Simulation summary

gaseous RuOCl3, name: trichlorooxoruthenium / ωB97M-V//ωB97X-D3(BJ) / Ru 4d contribution to the orbital occupied by the extra electron at the optimized anion geometry: 63 % / Cl 3p contribution to the orbital occupied by the extra electron at the optimized anion geometry: 28 % / O 2p contribution to the orbital occupied by the extra electron at the optimized anion geometry: 8 % / rms radius of the anion orbital holding the extra electron after geometry relaxation: 1.6 angstrom
gaseous Ru(allyl)Cl(CO)2, name: (allyl)dicarbonylchlororuthenium / ωB97M-V//ωB97X-D3(BJ) / Ru 4d contribution to the orbital occupied by the extra electron at the optimized anion geometry: 47 % / C 2p contribution to the orbital occupied by the extra electron at the optimized anion geometry: 29 % / Ru 5s contribution to the orbital occupied by the extra electron at the optimized anion geometry: 7 % / Cl 3p contribution to the orbital occupied by the extra electron at the optimized anion geometry: 6 % / C 2s contribution to the orbital occupied by the extra electron at the optimized anion geometry: 4 % / O 2p contribution to the orbital occupied by the extra electron at the optimized anion geometry: 4 %
gaseous RuCl3(NH2), name: amidotrichlororuthenium / ωB97M-V//ωB97X-D3(BJ) (remark: a ground state's spin is unsure) / Ru 4d contribution to the orbital occupied by the extra electron at the optimized anion geometry: 82 % / Ru 5s contribution to the orbital occupied by the extra electron at the optimized anion geometry: 10 % / Cl 3p contribution to the orbital occupied by the extra electron at the optimized anion geometry: 5 % / rms radius of the anion orbital holding the extra electron after geometry relaxation: 1.2 angstrom
gaseous Ru(O2CH)2, name: bis(formato)ruthenium / ωB97M-V//ωB97X-D3(BJ) (remark: a ground state's spin is unsure) / Ru 4d contribution to the orbital occupied by the extra electron at the optimized anion geometry: 73 % / Ru 5s contribution to the orbital occupied by the extra electron at the optimized anion geometry: 22 % / rms radius of the anion orbital holding the extra electron after geometry relaxation: 1.5 angstrom
gaseous RuCl4, name: ruthenium tetrachloride / ωB97M-V//ωB97X-D3(BJ) / Ru 4d contribution to the orbital occupied by the extra electron at the optimized anion geometry: 83 % / Ru 5s contribution to the orbital occupied by the extra electron at the optimized anion geometry: 10 % / Cl 3p contribution to the orbital occupied by the extra electron at the optimized anion geometry: 6 % / rms radius of the anion orbital holding the extra electron after geometry relaxation: 1.2 angstrom
gaseous RuH(PF3)4, name: hydridotetrakis(trifluorophosphine)ruthenium / ωB97M-V//ωB97X-D3(BJ) / Ru 4d contribution to the orbital occupied by the extra electron at the optimized anion geometry: 47 % / P 3p contribution to the orbital occupied by the extra electron at the optimized anion geometry: 24 % / P 3s contribution to the orbital occupied by the extra electron at the optimized anion geometry: 12 % / F 2p contribution to the orbital occupied by the extra electron at the optimized anion geometry: 10 % / fraction of the relaxed anion's excess-electron orbital outside the occupied free-atom shells: 6 % / rms radius of the anion orbital holding the extra electron after geometry relaxation: 1.8 angstrom
gaseous Ru(NMe2)3, name: tris(dimethylamido)ruthenium / ωB97M-V//ωB97X-D3(BJ) / Ru 4d contribution to the orbital occupied by the extra electron at the optimized anion geometry: 66 % / Ru 5s contribution to the orbital occupied by the extra electron at the optimized anion geometry: 25 % / rms radius of the anion orbital holding the extra electron after geometry relaxation: 1.7 angstrom
gaseous Ru(EtCp)(CO), name: carbonyl(ethylcyclopentadienyl)ruthenium / ωB97M-V//ωB97X-D3(BJ) / Ru 4d contribution to the orbital occupied by the extra electron at the optimized anion geometry: 34 % / Ru 5s contribution to the orbital occupied by the extra electron at the optimized anion geometry: 33 % / C 2p contribution to the orbital occupied by the extra electron at the optimized anion geometry: 23 % / fraction of the relaxed anion's excess-electron orbital outside the occupied free-atom shells: 5 % / rms radius of the anion orbital holding the extra electron after geometry relaxation: 2.0 angstrom